Computed values

* MgZn₅Te₆ [Pmm2]: HSE06@PBE theoretical band-gap energy 2.3 eV